First-principles data

| compound | symmetry | theory | modulus of rigidity [GPa] | E-modulus [GPa] |
|---|---|---|---|---|
| GaCrO3 | R32, #155 | r2SCAN | 115 | 298 |
| Cs2Rb4O | I4/mmm, #139 | r2SCAN | 2 | 5 |
| Ba2CuZn | Amm2, #38 | r2SCAN | 6 | 16 |
| ZnGeF6 | R-3, #148 | r2SCAN | 35 | 79 |
| W3Mo | Fm-3m, #225 | r2SCAN+rVV10 | 153 | 395 |
| Ag3Rh2IrS6 | C2/m, #12 | r2SCAN | 27 | 73 |
| CuPd5Se8 | C2/m, #12 | r2SCAN | 21 | 58 |
| Y2CoAl8 | P4/mmm | r2SCAN | 76 | 179 |
| TaRu5Si4 | P4/mmm, #123 | r2SCAN | 98 | 264 |
| KGdPdO3 | C2/m, #12 | r2SCAN | 48 | 121 |
| Zr2TaC2 | C2/c, #15 | r2SCAN | 130 | 318 |
| ZrTi4N | C2/c, #15 | r2SCAN | 67 | 173 |
| Ag2HgSnTeS3 | Cm, #8 | r2SCAN+rVV10 | 13 | 35 |
| Ti3SnO7 | P21 | r2SCAN | 72 | 185 |
| YNi4Pt | Cmmm, #65 | r2SCAN | 80 | 209 |
| NiP4O11 | P-1, #2 | r2SCAN+U | 39 | 88 |
| IrZn7Ge8As12P4 | P1 | r2SCAN | 31 | 81 |
| CaMgO2 | R-3m | r2SCAN | 90 | 221 |
| HfTa2Te6 | C2/m, #12 | r2SCAN+D4 | 19 | 47 |
| Cd8Si8Sb15Te | C2, #5 | PBEsol | 21 | 55 |
| InGaTe | P3m1, #156 | r2SCAN | 19 | 48 |
| K2NiF4-type Sr2FeO4 | - | r2SCAN | 71 | 178 |
| MgMn2(PO4)2 | P21/c | r2SCAN+U | 42 | 109 |
| GeVTe6 | C2/m, #12 | r2SCAN | 11 | 26 |
| Cu2ZnSiSe2S2 | C2, #5 | r2SCAN+rVV10 | 34 | 91 |
| Ti3GeN2 | P63/mmc | r2SCAN | 125 | 313 |
| LuAl3C3 | P63/mmc, #194 | r2SCAN | 152 | 353 |
| LaSc2Se4 | Cmcm | r2SCAN | 37 | 94 |
| GeSiTe3 | P-31m, #162 | r2SCAN | 11 | 27 |
| AlCrO3 | P21/m, #11 | r2SCAN+U+rVV10 | 81 | 208 |
| Co5Al6 | P-3m1 | r2SCAN | 107 | 261 |
| ScZr3 | P63/mmc, #194 | r2SCAN+rVV10 | 47 | 120 |